{"formula": "hydroxylated α-Al₂O₃ (0001) facet with bridge-bonded OH at a surface concentration of 15.3/nm²", "case": "Cl atom (bonded to 2 Al; accepting an H bond from O) of intact adsorbed Al2Cl6, adsorbate coverage of 0.73 per nm²", "xc": "r²SCAN ΔSCF on r²SCAN+rVV10 geometries", "remark": "its lab check passed, but had no case like this; partly dissociated, with a bond stretched by over 18%", "core-level Cl 2p3/2 binding energy (from the vacuum level of the adsorbate-free surface, calibrated to one measured line) [eV]": 203.19}
{"formula": "Ge(100)-(2×1) slab with one OH at the same end of every dimer in a row and one H at the opposite end", "case": "Cl atom (in ClH2Si; bonded to Si; accepting an H bond from O) of the adsorbed product of the step O-H* + SiH2Cl2 → O-SiH2Cl* + HCl, adsorbate coverage of 0.78 per nm²", "xc": "PBEsol ΔSCF on r²SCAN+rVV10 geometries", "remark": "its lab check passed, but had no case like this; the product may have lower forms", "core-level Cl 2p3/2 binding energy (from the vacuum level of the adsorbate-free surface, calibrated to one measured line) [eV]": 204.53}
{"formula": "a-HfO₂ (6.7 OH/nm²)", "case": "Cl atom (bonded to Si; one of 3 alike) of intact adsorbed Si2Cl6, adsorbate coverage of 0.84 per nm²", "xc": "r²SCAN ΔSCF on r²SCAN+rVV10 geometries", "remark": "its lab check passed, but had no case like this; one small patch, and a learned potential made the glass; at best metastable, as a reacted form is lower", "core-level Cl 2p3/2 binding energy (from the vacuum level of the adsorbate-free surface, calibrated to one measured line) [eV]": 203.87}
{"formula": "hydroxylated monoclinic ZrO2(-111), with 4.5 bridging OH per nm²", "case": "Cl atom (in Cl4Ta; bonded to Ta; accepting an H bond from O) of the adsorbed product of the step O-H* + TaCl5 → O-TaCl4* + HCl, coverage 0.75 per nm²", "xc": "PBEsol ΔSCF on r²SCAN+rVV10 geometries", "remark": "its lab check passed, but had no case like this; the product may have lower forms", "core-level Cl 2p3/2 binding energy (from the vacuum level of the adsorbate-free surface, calibrated to one measured line) [eV]": 203.57}
{"formula": "β-Si₃N₄ (101̄0) surface without adsorbates", "case": "Cl atom (bonded to Si of the surface) of reacted SiMe3Cl (split into C3H9Si (on N) and Cl (on Si)), adsorbate coverage of 0.76 per nm²", "xc": "HSE06 ΔSCF on r²SCAN+rVV10 geometries", "remark": "its lab check passed, but had no case like this; other products may be lower", "core-level Cl 2p3/2 binding energy (from the vacuum level of the adsorbate-free surface, calibrated to one measured line) [eV]": 205.38}
{"formula": "hydroxylated anatase TiO2(001), with 4.7 terminal OH per nm²", "case": "Cl atom (bonded to Al; accepting an H bond from O; one of 3 alike) of intact adsorbed AlCl3, coverage 0.78 per nm²", "xc": "r²SCAN ΔSCF on r²SCAN+rVV10 geometries", "remark": "its lab check passed, but had no case like this; the real surface's full reconstruction is left out", "core-level Cl 2p3/2 binding energy (from the vacuum level of the adsorbate-free surface, calibrated to one measured line) [eV]": 204.37}
{"formula": "Ir(111)-(2×2)-O (θ = 1/4, fcc sites)", "case": "Cl atom (bonded to W, and to Ir of the surface; Cl-W 2.82 Å, Cl-surface Ir 2.34 Å) of intact adsorbed WOCl4, adsorbate coverage of 0.98 per nm²", "xc": "r²SCAN ΔSCF on r²SCAN+rVV10 geometries", "remark": "its lab check passed, but had no case like this; partly dissociated, with a bond stretched by over 18%; at best metastable, as a reacted form is lower; a bond of the surface opens", "core-level Cl 2p3/2 binding energy (from the Fermi level, calibrated to one measured line) [eV]": 197.39}
{"formula": "hydrogen-passivated Si(100)-2×1 surface with a single H on every dimer atom", "case": "Cl atom (in Cl2OV; bonded to V; one of 2 alike) of the adsorbed product of the step Si-H* + VOCl3 → Si-VOCl2* + HCl, adsorbate coverage of 0.85 per nm²", "xc": "PBEsol ΔSCF on r²SCAN+rVV10 geometries", "remark": "its lab check passed, but had no case like this; the product may have lower forms; less sure, as electrons probably drifted into a level that the hole pulls down", "core-level Cl 2p3/2 binding energy (from the vacuum level of the adsorbate-free surface, calibrated to one measured line) [eV]": 203.63}
{"formula": "pristine Cu(100)", "case": "Cl atom (bonded to Hf, and to Cu of the surface; one of 4 alike) of intact adsorbed HfCl4, adsorbate coverage of 0.99 per nm²", "xc": "r²SCAN ΔSCF on r²SCAN+rVV10 geometries", "remark": "its lab check passed, but had no case like this", "core-level Cl 2p3/2 binding energy (from the Fermi level, calibrated to one measured line) [eV]": 198.74}
{"formula": "bare β-Ga2O3(010)", "case": "Cl atom (bonded to Ga of the surface) of reacted AlCl3 (split into AlCl2 (on Ga and O) and Cl (on Ga)), coverage 0.73 per nm²", "xc": "PBEsol ΔSCF on r²SCAN+rVV10 geometries", "remark": "its lab check passed, but had no case like this; the surface is metastable, as it has a lower form; other products may be lower", "core-level Cl 2p3/2 binding energy (from the vacuum level of the adsorbate-free surface, calibrated to one measured line) [eV]": 204.29}
{"formula": "bare Ti(0001)", "case": "Cl atom (in Cl4Mo; bonded to Mo, and to 2 Ti of the surface) of the adsorbed product of the step MoCl5 → MoCl4* + Cl*, coverage 0.84 per nm²", "xc": "r²SCAN ΔSCF on r²SCAN+rVV10 geometries", "remark": "its lab check passed, but had no case like this; the product may have lower forms", "core-level Cl 2p3/2 binding energy (from the Fermi level, calibrated to one measured line) [eV]": 199.73}
{"formula": "TiN(100) (clean surface)", "case": "Cl atom (bonded to Ti of the surface) of the adsorbed product of the step TiCl4 → TiCl3* + Cl*, adsorbate coverage of 0.86 per nm²", "xc": "RPBE ΔSCF on r²SCAN+rVV10 geometries", "remark": "its lab check passed, but had no case like this; not fully relaxed in its magnetic state; the product may have lower forms", "core-level Cl 2p3/2 binding energy (from the Fermi level, calibrated to one measured line) [eV]": 198.02}